| crystal | space group | theory | result | expt. |
|---|---|---|---|---|
| Li2SeO4 | P2_1/c, #14 | r2SCAN+rVV10 | theoretical density 3.97 g/cm3; E_compound − E_competing phases 181 meV/atom; cohesive energy per atom 3.89 eV per atom | - |
| Dy5SnSe4 | I4/m, #87 | r2SCAN+rVV10 | theoretical density 8.42 g/cm3; E_compound − E_competing phases -1 meV/atom; N(E_F) 0.36 per eV per atom | - |
| Ti4MoSe4 | I4/m | r²SCAN | theoretical density 6.20 g/cm3; E_compound − E_competing phases 20 meV/atom; cohesive energy per atom 4.95 eV per atom; N(E_F) 0.44 per eV per atom | - |
| CoPdSb2 | P-3m1, #164 | r2SCAN+rVV10 | theoretical density 9.29 g/cm3; E_compound − E_competing phases 32 meV/atom; cohesive energy per atom 3.99 eV per atom; N(E_F) 0.47 per eV per atom | - |
| La3Ir2Zn3 | Cmcm, #63 | r2SCAN+rVV10 | theoretical density 9.27 g/cm3; E_compound − E_competing phases 31 meV/atom; cohesive energy per atom 4.68 eV per atom; N(E_F) 0.69 per eV per atom | - |
| SnSi7 | P-43m | r2SCAN+rVV10 | theoretical density 3.03 g/cm3; E_compound − E_competing phases 78 meV/atom; cohesive energy per atom 4.57 eV per atom | - |
| monoclinic Ga2S3 | Cc, #9 | r²SCAN | theoretical density 3.56 g/cm3; E_compound − E_competing phases -32 meV/atom; cohesive energy per atom 3.72 eV per atom | density 3.65 g/cm³ (298 K), cohesive energy 3.92 eV per atom (heats of formation) |
| TaVO5 | Pnma | r²SCAN | theoretical density 4.50 g/cm3; E_compound − E_competing phases -39 meV/atom; cohesive energy per atom 6.67 eV per atom | - |
| chalcopyrite AgAlSe2 | I-42d, #122 | r2SCAN+rVV10 | theoretical density 5.01 g/cm3; E_compound − E_competing phases -40 meV/atom; cohesive energy per atom 3.79 eV per atom | density 5.07 g/cm³ (chalcopyrite, X-ray) |
| InGaS3 | Cmc2_1, #36 | r2SCAN+rVV10 | theoretical density 4.18 g/cm3; E_compound − E_competing phases -9 meV/atom; cohesive energy per atom 3.78 eV per atom | - |
| ZrSnTe4 | P2/m, #10 | r²SCAN | theoretical density 5.84 g/cm3; E_compound − E_competing phases 81 meV/atom; cohesive energy per atom 3.57 eV per atom; N(E_F) 0.33 per eV per atom | - |
| Ba5Al6O14 | Cmc2_1, #36 | r²SCAN | theoretical density 4.65 g/cm3; E_compound − E_competing phases 66 meV/atom; cohesive energy per atom 6.05 eV per atom | - |